First-principles data

Cl/NH-terminated β-Si$_{3}$N$_{4}$(0001) (6.0 Cl/nm², 6.0 NH/nm²), etch step (*N)2(*NH)SiCl + HF(g) + NH3(g) → (*N)2SiClF + *NH2 + NH3(g) (HF breaking the Si-N back bond (to *NH), with NH3 as the proton's relay), simulation box with 1.50 nm² in-plane area | HSE06-D3(BJ)//r2SCAN+rVV10 (remark: one edge is a state of the slab's back) | calculated thin-slab bandgap (before the etch step, surface states included) 4.97 eV | slab HOMO energy vs. vacuum before the reaction step -7.06 eV | vacuum-referenced lowest unoccupied eigenvalue of the slab prior to the step -2.09 eV
pristine Mo(110), I atom (bonded to Ti, and to 3 Mo of the surface; one of 2 alike) of intact adsorbed TiI4, surface coverage 0.89 nm⁻² | RPBE ΔSCF on r2SCAN+rVV10 geometries (remark: its lab check passed, but had no case like this; partly dissociated, with a bond stretched by over 18%; at best metastable, as a reacted form is lower) | I 3d5/2 core-level binding energy (CLBE, Fermi-level reference, aligned to one measured peak) 620.42 eV
fluorinated ($\bar{1}$11) surface of monoclinic ZrO$_{2}$ with 18.0 F atoms per nm², reaction Zr* + 4 F* + 2 pyridine(g) → Zr vacancy + ZrF4(py)2(g) (py = pyridine) at a top Zr atom (originally bonded to 6 F; already out on the surface, 6.4 Å from its lattice site), restructured surface, 1.33 nm² supercell | rev-vdW-DF2//r2SCAN+rVV10 (remark: not checked against measurements; the surface has many rebuilt forms, and lower ones may exist; the surface is metastable, as it has a lower form) | ΔE$_{overall}$ per atom removed 0.10 eV
polar orthorhombic (Pca21) ZrO2 with Zn on 6.25% of the cation sites and Mo on 6.25% of the cation sites, stress-free, one quasi-random Zr28Zn2Mo2O64 cell, uniform polarization reversal with the polar and spacer layers swapping roles | HSE06 on r2SCAN+rVV10 geometries | calculated band-gap energy (at the transition state) 3.21 eV
second intermediate in the aqueous oxidation of the Si-Si bond of Si(SiH3)F2-SiH3 (a cluster model of silicon) by H2O2, 1 further explicit water, etchant at 1 mol/L, multistep oxidation; at this point: adduct | B3LYP-D4/C-PCM | Si(central)–Si(leaving) bond length 2.358 Å | Si–O bond distance (new bond) 1.818 Å | bond angle between the newly attached and departing groups 97 °
the aqueous cleavage of the Si-O bond of Si(OH)F2-OSiH3 (a cluster model of SiO2) by OH⁻, no further explicit waters, etchant at 1 mol/L, associative path | ωB97M-V/SMD//B3LYP-D4 (remark: this method missed its lab check; with so few waters the separated reactants lie too high, so the etchant seems too reactive) | relative Gibbs energy of the pre-reactive complex (25 °C, separated reactants as zero) -84.3 kJ/mol | Gibbs free energy difference ΔG at 25 °C of transition state 1 (Si-O formation accompanied by H transfer) with respect to the sum of the isolated reactants -14.0 kJ/mol | ΔG$_{IM}$ relative to the sum of the isolated reactants (adduct intermediate, T = 25 °C) -112.6 kJ/mol | G$_{rel}$(TS2) at 25 °C (Si–O bond rupture, isolated reactants = 0) -43.3 kJ/mol | ΔG$_{PC}$ relative to isolated reactants (T = 25 °C) -74.6 kJ/mol
extra Ti atom in porous OSG (SiCOH) with CH3:Si = 2:3, Fermi energy at midgap | PBEsol on r2SCAN geometries (remark: not checked against measurements; the glass is a bond-switching model; a higher charge may be more stable) | ground-state charge state 1 e
Ir in Fm$\bar{3}$m, silver atoms randomly occupying iridium lattice sites, c = 12.0/100 per lattice site | LDA on PBEsol geometries | g(E$_{F}$), electronic density of states per atom at the Fermi level 0.96 states/(eV atom)
amorphous Zn2SiO4, reaction Zn-O + HF → Zn-F + H-O of one molecule with one Zn-O bond, at one 2.01 Å bond picked for a low transition state, with the attacked Zn bonded to 4 O, and the leaving O to 1 Si and 3 Zn at angles of 106°, 112° and 113° to the bond | PBE0-D3(BJ) on r2SCAN+rVV10 geometries (remark: the same calculation in r2SCAN+rVV10 missed its lab check on reaction energies; a learned potential made the glass; other bonds change too; the search is unsure in glasses with a metal; the molecule falls apart with no barrier; includes a lasting rearrangement of the glass) | reaction energy relative to the gas-phase molecule and the pristine glass (negative = exothermic) -1.06 eV
clean, distorted cubic TaN(100) surface, Cl atom (in Cl2In; bonded to In, and to Ta of the surface; one of 2 alike) of reacted InCl3 (split into Cl2In (on Ta) and Cl (on Ta)), surface coverage 0.65 nm⁻² | PBEsol ΔSCF on r2SCAN+rVV10 geometries (remark: its lab check passed, but had no case like this; the thin slab distorts; the surface is metastable, as it has a lower form; the slab is probably too thin, so it may be 0.4 eV off; other products may be lower) | Cl 2p3/2 core-level binding energy (CLBE, Fermi-level reference, aligned to one measured peak) 198.73 eV
gallium aluminum antimonide GaAlSb$_{2}$ in P$\bar{4}$m2, Fe on the Ga site (Fe$_{\mathrm{Ga}}$), alloy with ordered site occupancies | r2SCAN+rVV10 | QTAIM charge of the Fe atom with the defect in the 0 charge state 0.57 e | QTAIM charge of the Fe atom with the defect in the -1 charge state 0.51 e
H-Ge(111) surface with each top Ge atom singly terminated, etch step (*Ge)GeH2F + H2O(g) → *GeH + GeH2F(OH)(g) (H2O breaking the last Ge-Ge back bond), simulation box with 1.25 nm² in-plane area | transition-state theory on rev-vdW-DF2//r2SCAN+rVV10 (remark: r2SCAN+rVV10 missed its lab check on barriers) | log10(r/s⁻¹) for barrier crossing per vacant site from the gas at 1 Torr and 25 °C -17.3 | log10(r/s⁻¹) for barrier crossing per vacant site from the gas at 1 Torr and 250 °C -9.0 | log10(r/s⁻¹) for barrier crossing per vacant site from the gas at 1 Torr and 600 °C -4.4 | common logarithm of the rate coefficient in s⁻¹ for crossing the barrier from the adsorbed state at 25 °C -11.4 | common logarithm of the rate coefficient in s⁻¹ for crossing the barrier from the adsorbed state at 250 °C -1.3 | common logarithm of the rate coefficient in s⁻¹ for crossing the barrier from the adsorbed state at 600 °C 4.1
surface reaction C$_{6}$H$_{6}$(ads) → cyclo[CCHCHCHCHCH](ads) + H(ads) on Pt(111) | optB88-vdW//rev-vdW-DF2 (remark: the same calculation in rev-vdW-DF2 missed its lab check) | activation energy from the adsorbed reactant 1.64 eV | transition-state energy referenced to the vapour-phase reactant -0.19 eV
Si2N2O in Cmc21, N on O's site next to N on O's site, charge +1, spin 1/2, about Cs symmetry | PBEsol on HSE06 geometries | spin population summed over all N atoms 0.94 electrons | spin population summed over all O atoms 0.02 electrons | spin population summed over all Si atoms 0.04 electrons
amorphous In-Ga-Zn oxide (In:Ga:Zn = 1:3:6), O atom (neighbours Zn at 1.92 Å (which has 4 O), Zn at 1.94 Å (4 O), In at 2.02 Å (4 O)), defect-free, quenched sample 7, 1 eV broadening, energy scale calibrated to ZnO's measured peak | LAK with a full core hole on r2SCAN geometries (remark: such values missed their lab check; a learned potential made the glass) | oxygen K-edge XAS onset (0.25 Mb cross-section threshold) 531.35 eV | O K-edge XAS centroid (528–548 eV) 538.35 eV | O K-edge XAS peak position (1st of 3 peaks) 533.3 eV | hν at the 2nd of 3 O K-edge absorption maxima 535.3 eV | hν at O K-edge XAS peak 3 of 3 543.1 eV
aqueous Si–N hydrolysis of the Si(NH$_{2}$)$_{2}$(OH)-NHSiH$_{3}$ cluster model of SiN_x with water as the attacking species, associative reaction in pure water with 2 more waters included explicitly | DLPNO-CCSD(T)/CBS//B3LYP-D4 plus ωB97M-V/SMD solvation (remark: this method missed its lab check) | free energy of the Si–N bond-breaking transition state TS4 relative to the isolated reactants at 25 °C 41.7 kJ/mol | ΔG$_{PC}$ relative to isolated reactants (T = 25 °C) -27.2 kJ/mol
wurtzite AlN, Na on the Al site (Na$_{\mathrm{Al}}$), charge -1, spin 1/2, about Cs symmetry, nucleus: Al with 4 N at 1.87 to 1.88 Å, 1.88 Å from the atom with the most spin, mean of 2 alike | PBEsol on HSE06 geometries (remark: the isotropic part lacks core polarization) | ²⁷Al isotropic hyperfine coupling constant -20.4 MHz | axial part b of the aluminum-27 hyperfine interaction (A∥ = A$_{iso}$ + 2b) 0.66 MHz
amorphous In-Ga-Zn oxide (In:Ga:Zn = 2:1:1), Ga atom (bonded to 4 O; 2.25 Å from the defect) at interstitial H (charge -1; as a hydroxyl; nearest metals Ga at 2.2 Å, Zn at 2.3 Å, In at 2.4 Å, In at 3.0 Å and In at 3.0 Å) | r2SCAN (remark: such values missed their lab check; a learned potential made the glass; it may ionize in a larger cell; metals trap two of the electrons, and in HSE06 such forms are almost never as stable as charge +1) | quadrupole interaction constant C_Q of the ⁷¹Ga nucleus 27.1 MHz | EFG tensor asymmetry 0.35
gas-phase reaction TiHBr$_{3}$ + H$_{2}$ → TiH$_{2}$Br$_{2}$ + HBr | collision-limit rate theory on CCSD(T)//ωB97X-D3(BJ) (remark: the same calculation in ωB97M-V missed its lab check on rates; no saddle was found, and the real rate may be far lower) | common logarithm of an upper bound on the second-order rate coefficient in cm³ molecule⁻¹ s⁻¹ at 100 °C in the infinite-pressure limit -35.0 | common logarithm of an upper bound on the second-order rate coefficient in cm³ molecule⁻¹ s⁻¹ at 200 °C in the infinite-pressure limit -29.2 | common logarithm of an upper bound on the second-order rate coefficient in cm³ molecule⁻¹ s⁻¹ at 300 °C in the infinite-pressure limit -25.4 | common logarithm of an upper bound on the second-order rate coefficient in cm³ molecule⁻¹ s⁻¹ at 400 °C in the infinite-pressure limit -22.7
wurtzite GaN, complex of Mn on the Ga site and Cd on the Ga site (Mn$_{\mathrm{Ga}}$–Cd$_{\mathrm{Ga}}$), charge -1, spin 2, about Cs symmetry, nucleus: Ga with 4 N at 1.94 to 1.95 Å, 3.2 Å from the atom with the most spin, mean of 2 alike | r2SCAN on HSE06 geometries | ⁶⁹Ga quadrupole coupling constant -4.21 MHz | integrated spin magnetization in the atom's Voronoi volume 0.009 electrons
BN in F-43m, C on B's site next to interstitial H, charge +1, spin 1/2, about C3v symmetry, nucleus: H with 1 N at 1.04 Å and 1 C at 1.27 Å, part of the defect, 1.27 Å from the atom with the most spin | HSE06 | ¹H isotropic hyperfine coupling constant -83.5 MHz | ¹H anisotropic hyperfine constant b (A∥ = a + 2b) 73.8 MHz | integrated spin magnetization in the atom's Voronoi volume 0.110 electrons | PAW-sphere s spin population of the atom -0.015 electrons | integrated p spin density inside the atomic PAW sphere 0.054 electrons
O vacancy near the amorphous Al$_{2}$O$_{3}$/β-Ga$_{2}$O$_{3}$($\bar{2}$01) interface, 1.1 Å into the β-Ga2O3 from interface 1, at a site bonded to 3 Ga, Fermi level at the VBM of β-Ga2O3, against O2 molecules | HISS (remark: one site in one model; not checked against measurements) | E^f (q = +1) 1.97 eV | E^f (q = 0) 4.67 eV
zinc blende SiGe in F$\bar{4}$3m, Re on the Si site (Re$_{\mathrm{Si}}$), an ordered alloy, charge +1, spin 1, about Td symmetry, nucleus: Si with 4 Ge at 2.40 Å, 7.85 Å from the atom with the most spin, mean of 12 alike | HSE06 (remark: a mean over unlike nuclei or directions; the isotropic part lacks core polarization) | Si-29 contact hyperfine constant -0.53 MHz | ²⁹Si anisotropic HFCC A$_{aniso}$ (A∥ = A$_{iso}$ + 2A_aniso) 0.09 MHz
α-cristobalite SiO$_{2}$(101) with 4.9 × 10¹⁴ OCH$_{3}$ cm⁻², etch step (*O)3Si(OCH3) + HF(g) → (*O)3SiF + CH3OH(g) (HF replacing OCH3), simulation box with 1.63 nm² in-plane area | r2SCAN+rVV10 | length of the new silicon–fluorine bond in the reaction product 1.58 Å
gas-phase ion-pair formation e⁻ + ScEt2(OH) → ScEt(OH)⁺ + C2H5⁻ + e⁻ | ωB97M-V//ωB97X-D3(BJ) (remark: not checked against measurements) | thermochemical threshold at 0 K 8.65 eV
(10$\bar{1}$0)-oriented LaCl$_{3}$ surface, reaction La(PF3)* + PF3(g) → La(PF3)2* at a top La atom (originally bonded to 8 Cl), periodic surface cell, 1.96 nm² in area | rev-vdW-DF2//r2SCAN+rVV10 (remark: not checked against measurements; a state may be metastable) | reaction energy of the ligand uptake step 0.72 eV
reaction cyclo[CH(Si)CHCHCHCH]* → (Cp)* + Si* on Si-terminated Mo5Si3(110) | RPBE//rev-vdW-DF2 (remark: not checked against measurements) | reaction energy with each species adsorbed separately 0.56 eV
hydroxylated monoclinic HfO2(-111), with 2.3 terminal OH and 2.3 bridging OH per nm², then modified (added HCl: 0.8 per nm²), recoil ejection of HfCl from the surface, kick along the outward normal to the group HfCl as a whole, which has 6 Hf-O bonds to the surface and whose Hf lies 2.41 Å below the highest atom, 1.31 nm² cell at 0 K, one trajectory after a recoil of 14.87 eV, the departing fragment being the kicked atoms with any ligands that hung on them, less any that have broken away | r2SCAN molecular dynamics (remark: may be off, as the trajectory didn't conserve energy well) | sphere-integrated spin magnetization of the escaping fragment at 176.8 fs 0.00 μ_B | sphere-integrated spin magnetization of the escaping fragment at 229.3 fs 0.00 μ_B | sphere-integrated spin magnetization of the escaping fragment at 289.3 fs 0.00 μ_B | sphere-integrated spin magnetization of the escaping fragment at 361.3 fs 0.00 μ_B
gas-phase reaction SiH$_{2}$I$_{2}$ + CH$_{3}$C(O)OH → SiH$_{2}$IOC(CH$_{3}$)(O) + HI | transition-state theory with Eckart tunneling on ωB97M-V//ωB97X-D3(BJ) (remark: this method missed its lab check on rates) | log10 of the bimolecular rate constant in cm³/(molecule·s) at 100 °C (high-pressure limit) -21.9 | log10 of the bimolecular rate constant in cm³/(molecule·s) at 200 °C (high-pressure limit) -20.4 | log10 of the bimolecular rate constant in cm³/(molecule·s) at 300 °C (high-pressure limit) -19.5 | log10 of the bimolecular rate constant in cm³/(molecule·s) at 400 °C (high-pressure limit) -18.8
α-NbO$_{2}$ in I4$_{1}$/a, H interstitial defect (H$_{\mathrm{i}}$) | HSE06 (remark: this charge state isn't settled) | nearest-neighbor H-O distance (charge state +1) 0.97 Å
aqueous cleavage of the Si-O bond of Si(OH)2-O in the ring Si(OH)2O(SiH2O)3 (a cluster model of SiO2) by two HF, explicit solvation by 3 extra waters, 1 molar etchant in preassociated form, associative channel | PBE0-D3(BJ)/SMD//B3LYP-D4 (remark: this method missed its lab check) | relative Gibbs energy of the pre-reactive complex (25 °C, separated reactants as zero) 22.9 kJ/mol | Gibbs free energy of the first transition state (Si-F bond formation) relative to the separated reactants at 25 °C 59.9 kJ/mol | relative free energy ΔG of the adduct IM1 at 25 °C (separated reactants taken as zero) 49.2 kJ/mol | Gibbs free energy of the second intermediate (adduct) relative to the separated reactants at 25 °C 26.5 kJ/mol | Gibbs free energy of the third transition state (Si–O cleavage with 4 H transfers) relative to the separated reactants at 25 °C 53.7 kJ/mol | ΔG$_{PC}$ relative to isolated reactants (T = 25 °C) 10.6 kJ/mol
the reaction IrCl3* → IrCl2* + Cl* on Si-terminated IrSi(011) (axes b < a < c) precovered with 19.1 Ir per nm², 1.57 nm² cell | harmonic transition-state theory on r2SCAN+rVV10//rev-vdW-DF2 (remark: the same calculation in rev-vdW-DF2 missed its lab check on clean surfaces' barriers; the surface itself rearranges; may be too fast, as any rise to the separated fragments isn't counted) | log10 of the reactive sticking coefficient at 300 °C 0.0